First-principles data

Task: estimate the GGA-PBEsol result for Al5AsNP3 (Imm2, no. 44).
Answer: lowest zone-centre optic mode frequency (negative when imaginary) 78.86 cm^-1

Q: What does vdW-DF-cx give for As2GeMg (Pna21, no. 33)?
A: The me* is 0.07 m_e.

Task: estimate the GGA-PBEsol result for AlBNP (Pmc21, no. 26) (biaxially strained by +3% in the (001) plane).
Answer: E(ε) − E(0) 20.05 meV atom⁻¹ and mean in-plane normal stress in the tension-positive convention 8.689 GPa

Task: estimate the r²SCAN result for h-Al2Ti.
Answer: DOS near EF (about ±0.2 eV) 0.404 states/eV per atom, direction-averaged ωp 3.549 eV and ρ0λ averaged over transport directions 19.54 10⁻¹⁶ Ω m²

Q: What does GGA-PBEsol give for ZnRhF6 (zinc rhodium fluoride) (R-3, no. 148)?
A: The DOS near EF (about ±0.2 eV) is 0.825 states/eV per atom, the DOS spin polarization near EF is -95.30 % and the maximum site-projected spin moment is 0.571 μ_B.

Task: estimate the r²SCAN result for the Al-Pt compound AlPt (Pm-3m, no. 221) (same cell size and shape as ScPt).
Answer: DOS near EF (about ±0.2 eV) 0.361 states/eV per atom

Task: estimate the DFT-LDA result for PRhTe (P213, no. 198).
Answer: computed band gap Eg 0.64 eV

Task: estimate the GGA-PBEsol result for K3Ag3Sb2 (R-3m).
Answer: Debye temperature derived from elastic moduli 163.5 K

Task: estimate the GGA-PBEsol result for the Pt-Zn-Ga compound PtZn2Ga (P63/mmc, no. 194).
Answer: DOS near EF (about ±0.2 eV) 0.216 states/eV per atom

Q: What does GGA-PBEsol give for LaSb2O4I (P4/mmm) (remark: without LO-TO splitting)?
A: The highest Γ-point phonon frequency is 500 cm^-1.

Task: estimate the r²SCAN result for AlB2-type ScB2 (P6/mmm).
Answer: DOS near EF (about ±0.4 eV) 0.273 states/eV per atom, direction-averaged ωp 5.569 eV, in-plane Drude plasma frequency 5.697 eV, c-axis Drude plasma frequency 5.303 eV, ρ0λ averaged over transport directions 10.63 10⁻¹⁶ Ω m² and in-plane ρλ product 9.987 10⁻¹⁶ Ω m²

Task: estimate the GGA-PBEsol result for L21 Co2MnSn ([110]–[001] shear strain: +2.25%).
Answer: DOS near EF (about ±0.2 eV) 0.331 states/eV per atom, avg. Fermi velocity vF 5.290 10⁵ m/s, DOS spin polarization near EF 82.09 %, maximum site-projected spin moment 3.137 μ_B, E(ε) − E(0) 2.474 meV atom⁻¹ and shear component of the stress tensor 2.744 GPa
In the lab, unstrained Co2MnSn (L2_1, Fm-3m) shows an ordered moment of 4 μB (for Mn).